Simulation summary

hexagonal Rh3W (P63/mmc) by DFT-r2SCAN -> shear modulus of elasticity 148 GPa, Young's modulus of elasticity 383 GPa
orthorhombic CoReWB2 (Imm2) by DFT-r2SCAN -> shear modulus of elasticity 206 GPa, Young's modulus of elasticity 521 GPa
hcp Zn (P63/mmc) by DFT-r2SCAN -> shear modulus of elasticity 45 GPa, Young's modulus of elasticity 113 GPa [expt.: shear modulus 41.9 GPa (hcp, polycrystal, 293 K), Young's modulus 105 GPa (298 K)]
tetragonal Al2VTi (P4/mmm) by DFT-r2SCAN -> shear modulus of elasticity 67 GPa, Young's modulus of elasticity 169 GPa
triclinic Pr2SiO4CN2 (P-1) by DFT-r2SCAN -> shear modulus of elasticity 47 GPa, Young's modulus of elasticity 123 GPa
ThNiSn (F-43m) by DFT-r2SCAN -> shear modulus of elasticity 53 GPa, Young's modulus of elasticity 136 GPa
chalcopyrite CdSnAs2 (I-42d) by DFT-r2SCAN -> shear modulus of elasticity 26 GPa, Young's modulus of elasticity 67 GPa [expt.: Young's modulus 75 GPa]
Zr4Ni2N (Fd-3m) by DFT-r2SCAN -> shear modulus of elasticity 75 GPa, Young's modulus of elasticity 193 GPa
tetragonal ZnMg3Te4 (I-42m) by r2SCAN+rVV10 -> shear modulus of elasticity 15 GPa, Young's modulus of elasticity 41 GPa
tetragonal SnGa2MgAs4 (I-42m) by r2SCAN+rVV10 -> shear modulus of elasticity 33 GPa, Young's modulus of elasticity 84 GPa
orthorhombic CdCu2GeSe2S2 (Pmn21) by DFT-r2SCAN -> shear modulus of elasticity 26 GPa, Young's modulus of elasticity 70 GPa
Sr4Fe3O10 (I4/mmm) by DFT-r2SCAN -> shear modulus of elasticity 86 GPa, Young's modulus of elasticity 216 GPa
MnP-type WP (Pnma) by DFT-PBEsol -> shear modulus of elasticity 131 GPa, Young's modulus of elasticity 334 GPa
orthorhombic Al2Ag3Ba (Cmcm) by r2SCAN+rVV10 -> shear modulus of elasticity 28 GPa, Young's modulus of elasticity 74 GPa
orthorhombic CrSeCl (Pmmn) by r2SCAN+rVV10 -> shear modulus of elasticity 26 GPa, Young's modulus of elasticity 63 GPa
trigonal AlCo2 (P-3m1) by DFT-r2SCAN -> shear modulus of elasticity 108 GPa, Young's modulus of elasticity 269 GPa
cubic SnTi3 (Pm-3m) by r2SCAN+rVV10 -> shear modulus of elasticity 50 GPa, Young's modulus of elasticity 130 GPa
orthorhombic Fe10V2Dy (Immm) by DFT-r2SCAN -> shear modulus of elasticity 74 GPa, Young's modulus of elasticity 188 GPa
rhombohedral TaSe (R-3m) by r2SCAN+D4 -> shear modulus of elasticity 24 GPa, Young's modulus of elasticity 63 GPa
orthorhombic Ga3Ba3As (Imm2) by DFT-r2SCAN -> shear modulus of elasticity 21 GPa, Young's modulus of elasticity 52 GPa
Sc2GeSe (Cmcm) by DFT-r2SCAN -> shear modulus of elasticity 55 GPa, Young's modulus of elasticity 138 GPa
1T-TiSe2 by r2SCAN+D4 -> shear modulus of elasticity 23 GPa, Young's modulus of elasticity 57 GPa
orthorhombic GaTi2Si3 (Amm2) by DFT-r2SCAN -> shear modulus of elasticity 108 GPa, Young's modulus of elasticity 256 GPa
Al2MgO4 spinel (Fd-3m) by DFT-r2SCAN -> shear modulus of elasticity 107 GPa, Young's modulus of elasticity 272 GPa [expt.: shear modulus 108 GPa, Young's modulus 237.9 GPa (spinel, ceramic, about 5% porosity)]